Within PBE, Ni4GeSi3 (R3) (remark: doubtful: it includes the strain energy of another functional's geometry) is found to have a formation energy per atom of -0.26 eV/atom.